ligand redistribution ZrH$_2$F$_2$(g) + SiH$_4$(g) → ZrH$_3$F(g) + SiH$_3$F(g) by transition-state theory with Eckart tunneling on PBE0-D3(BJ)//ωB97X-D3(BJ) (remark: not checked against measurements) → common logarithm of the high-pressure limiting rate coefficient in cm³ molecule⁻¹ s⁻¹ at 100 °C -27.0, common logarithm of the high-pressure limiting rate coefficient in cm³ molecule⁻¹ s⁻¹ at 200 °C -24.1, common logarithm of the high-pressure limiting rate coefficient in cm³ molecule⁻¹ s⁻¹ at 300 °C -22.2, common logarithm of the high-pressure limiting rate coefficient in cm³ molecule⁻¹ s⁻¹ at 400 °C -20.8